| crystal | symmetry | system | method | remark | result |
|---|---|---|---|---|---|
| In2O3 (Ia-3) with Sb on 3.12% of the In sites (9.5×10²⁰ cm⁻³) | - | periodic array of neutral dopants, site beside 6 O, at the undoped r2SCAN lattice, site symmetry -3, no spin-orbit coupling | DFT-r2SCAN | the same calculation in HSE06 missed its lab check; another form is close in energy, and other methods may prefer it; the Fermi level is uncertain | EF − EV 3.174 eV; increase in the optical absorption threshold energy 1.551 eV |
| monoclinic HfO2 | P21/c | Y on Hf's site next to a vacancy of O, charge 0, spin 1/2, on the O site with 3 Hf at a mean 2.08 Å, about C1 symmetry, nucleus: Hf with 7 O at 2.04 to 2.25 Å, 3.38 Å from the atom with the most spin | DD-PBE0 on HSE06 geometries | hardly checked against measurements for such a metal; the orbital term is left out, and may be large; the isotropic part lacks core polarization | Hf-177 isotropic HFCC 16.3 MHz; ¹⁷⁷Hf dipolar HFC A_dip (A∥ = A_iso + 2A_dip) 0.45 MHz |
| bixbyite In2O3(111) hydroxylated to 3.4 bridging OH groups per nm² | - | band of the symmetric Si-C stretch of CH3 bonded to Si (one mode per cell) at the reacting site after the step O-H* + SiMe3(NMe2) → O-SiMe3* + HNMe2, 1.8 nm² supercell | DFT-PBEsol | not checked against measurements; the product may have lower forms | IR intensity per cell with the field normal to the surface 0.0 km/mol |
| the gas-phase ligand exchange ScBr3 + AlI3 → ScBr2I + AlBrI2 | - | - | PW6B95-D3(BJ)//ωB97X-D3(BJ) | not checked against measurements | ΔrH(298 K) 3.2 kJ/mol |
| single V atom on freestanding 1H-MoSe2 monolayer with one Se vacancy in the top Se layer | - | where the adatom comes to rest from above, 2D periodic sheet model with 80 atoms | HSE06+rVV10 on r²SCAN+rVV10 geometries | - | absolute HOMO level on the vacuum scale, atom side -5.47 eV; LUMO energy relative to the vacuum level on the atom's side -3.80 eV |
| bare GaN(10-10) | - | surface Ga atom (bonded to 3 N; 0.3 Å below the surface's top heavy atom; one of 6 alike) | PBEsol ΔSCF on r²SCAN+rVV10 geometries | its lab check passed, but had no case like this; its calibration, in a metal, may not carry over | vacuum-referenced Ga 2p3/2 core-level binding energy calibrated against one experimental peak 1122.11 eV |
| dehydrated a-SiO2 (strained, exposed Si sites, 1.4 free OH nm⁻²) | - | C atom (bonded to 3 H and Si; one of 3 alike) of intact adsorbed trimethyl(pyrrolidino)silane, 0.69 nm⁻² coverage | r²SCAN ΔSCF on r²SCAN+rVV10 geometries | its lab check passed, but had no case like this; one small patch, and a learned potential made the glass; the surface is metastable, as it has a lower form | C 1s BE (vs. E_vac of the adsorbate-free surface, one-point calibration to experiment) 290.40 eV |
| Ge(111):H | - | band of the antisymmetric As-H stretch of AsH2 bonded to Ge (one mode per cell) at the reacting site after the step AsH3(g) + H* → AsH2* + H2(g) (at a surface Ge atom), 1.2 nm² supercell | DFT-PBEsol | the product may have lower forms | average length of the stretching bonds 1.534 angstrom |
| beta-Si3N4 | P63/m | Nb on Si's site, charge +1 | DFT-r2SCAN | such values missed their lab check | initial-state N 1s core-level binding-energy shift relative to the perfect crystal, averaged over 2 atoms 1.9 Å from the defect center (3rd highest value among 3 site types at that distance) 0.75 eV; nitrogen 1s initial-state chemical shift in binding energy, referenced to the perfect lattice, for the atom with the 2nd highest value among 3 distinct kinds lying 1.9 Å from the centre of the defect 0.83 eV; initial-state ΔEB(N 1s), defective minus perfect crystal, for a single atom 1.9 Å from the defect centre (highest signed value of 3 site types there) 1.10 eV; initial-state ΔBE(N 1s) vs. defect-free crystal (single atom at r = 2.9 Å from defect center) 1.01 eV; initial-state ΔBE(N 1s) vs. defect-free crystal (single atom at r = 3.2 Å from defect center) 0.79 eV; initial-state ΔBE(N 1s) vs. defect-free crystal (single atom at r = 3.4 Å from defect center) 0.61 eV |
| the gas-phase dissociative electron attachment e⁻ + ZnMe(OCH2CF3) → ZnMe + OCH2CF3⁻ | - | - | PBE0-D3(BJ)//ωB97X-D3(BJ) | not checked against measurements | thermodynamic threshold (T = 0 K) 1.45 eV |
| gas-phase reaction YBr2 → YBr + Br | - | - | a collision-limit estimate on PBE0-D3(BJ) | not checked against measurements | log10(k∞,max/s⁻¹) at 200 °C -32.6; log10(k∞,max/s⁻¹) at 300 °C -24.3; log10(k∞,max/s⁻¹) at 400 °C -18.5 |
| Pd2Ca3 | R-3, no. 148 | DFT-r2SCAN optimised crystal structure | HSE06 + Boltzmann transport with a constant mean free path | the same calculation in r2SCAN missed its lab check | apparent charge-carrier density from the modulus of the mean Hall constant at 295 K 2.24 ×10²² cm⁻³; Hall mobility per nm of mean free path at 295 K 0.976 cm²/Vs |
| H elimination from adsorbed cyclo[CH2CH2CH2CH2CH2] to adsorbed cyclo[CH2CH2CH2CH2CH] plus adsorbed H on the Al-terminated Al3Ti(110) surface | - | - | RPBE//rev-vdW-DF2 | not checked against measurements | surface reaction energy ΔE, each adsorbate in its own cell 0.87 eV |
| interstitial O in amorphous In-Ga-Zn-O with an In:Ga:Zn atomic ratio of 1:3:2 | - | at a site where it rests at charge 0 as a peroxide ion, with O bonded to Zn at 1.98 Å, Zn at 2.07 Å, and O bonded to Ga at 1.85 Å, Ga at 2.13 Å, Fermi level at the conduction band minimum, against ½O2 | HSE06 (relaxed in HSE06) | a learned potential made the glass; not checked against measurements, and a related check on crystals missed; one site in one model; includes a lasting rearrangement of the glass | ΔEf (charge -1) 0.02 eV; ΔEf (charge -2) -1.38 eV |
| P4mm PbTiO3(001) slab between two SrO-terminated SrRuO3(001) electrodes held at the same potential | - | 17 cation-containing layers, TiO2 facing the electrodes, cubic SrRuO3 perovskite strained into registry with the film, atomically abrupt, monodomain | r²SCAN+rVV10 | not checked against measurements; sensitive to spin; carriers spilled into the film in r2SCAN+rVV10, so barriers and fields reflect a pinned band edge, not the interface | displacement field D in the middle of the film 43.2 μC cm⁻² |
| gaseous InH(OH)2⁻ | - | doublet, anion of: hydridodihydroxoindium | ωB97X-D3(BJ) | - | distance between the central In atom and a coordinating H atom 1.788 angstrom; shortest In–O bond length (central atom to ligand) 2.082 angstrom; largest In–O separation between centre and ligand 2.095 angstrom; θ_min(H–In–O) 108 °; largest hydrogen–indium–oxygen bond angle 111 °; bond angle ∠(O–In–O) 101 ° |
| ScAl3 | Pm-3m, no. 221 | substitutional Cr solute on the Al site at a coherent (111) twin boundary | DFT-r2SCAN | - | m_Cr at the fault-plane nearest site 3.51 μB; μ(Cr) far from the fault 3.56 μB |
| N dopant at the O site of amorphous In-Zn-O with cation ratio In:Zn = 1:2 | - | site: O, original bond lengths: O–Zn 1.95 and 1.98 Å, O–In 2.17 and 2.28 Å | DFT-r2SCAN | a learned potential made the glass; not checked against measurements, and a related check on crystals missed; the RPA puts such levels lower in energy; one site in one model; in a larger cell the conduction band may take its electrons | charge-state transition level (-/+) under the CBM 0.21 eV |
| pair of neutral B and Y atoms in vacuum | - | lowest-energy electronic solution found, vs. two non-interacting atoms | scalar-relativistic r²SCAN | not checked against measurements | interaction potential at an internuclear distance of 0.9 Å 61.81 eV; interaction potential at an internuclear distance of 1 Å 37.45 eV; interaction potential at an internuclear distance of 1.1 Å 22.62 eV; interaction potential at an internuclear distance of 1.2 Å 13.70 eV; interaction potential at an internuclear distance of 1.3 Å 8.250 eV; interaction potential at an internuclear distance of 1.4 Å 4.741 eV |
| the gas-phase dissociation AlClBr → AlBr + Cl | - | - | ωB97M-V//ωB97X-D3(BJ) | not checked against measurements | bond dissociation energy at 0 K 2.87 eV |
| amorphous 1:3:6 indium-gallium-zinc oxide | - | Zn atom (bonded to 4 O at 1.93 to 1.99 Å), quenched, defect-free, sample ID 2 | LAK on r²SCAN geometries | such values missed their lab check; a learned potential made the glass | electric quadrupole interaction constant C_Q(⁶⁷Zn) 17.3 MHz |
| gaseous TaCl4(OSiMe3)⁻ | - | doublet, anion of: tetrachloro(trimethylsiloxo)tantalum | ωB97X-D3(BJ) | - | zero-point vibrational energy 3.281 eV |
| pair of neutral Zn and In atoms in vacuum | - | lowest-energy electronic solution found, vs. two non-interacting atoms | scalar-relativistic Hartree-Fock | not checked against measurements | interaction potential at an internuclear distance of 0.3 Å 9118.9 eV; interaction potential at an internuclear distance of 0.35 Å 6111.2 eV; interaction potential at an internuclear distance of 0.4 Å 4276.6 eV; interaction potential at an internuclear distance of 0.45 Å 3077.9 eV; interaction potential at an internuclear distance of 0.5 Å 2191.5 eV; interaction potential at an internuclear distance of 0.6 Å 1170.3 eV |
| electron-impact ion-pair formation from gas-phase GaH3(NH3) giving GaH2(NH3)⁺ and H⁻ | - | - | ωB97M-V//ωB97X-D3(BJ) | not checked against measurements | thermodynamic threshold (T = 0 K) 8.33 eV |